According to r2SCAN, ZnIn₂O₄ (zinc indate) (Pnma, No. 62) has a number of electrons in occupied 2p states per O atom of 5.0 and a centre of gravity of the occupied O 2p states with respect to the top of the valence band of -2.51 eV.